Computed values

Crystal; Theory; Remark; Self-interstitial migration barrier along [310] (Au) [eV]; Self-interstitial migration barrier along [-130] (Au) [eV]
Au self-diffusion along the Σ5 (001) twist grain boundary in fcc Au; GGA-PBEsol; "the same calculation in r2SCAN missed its lab check; may depend on the cell's width"; 0.29; 0.29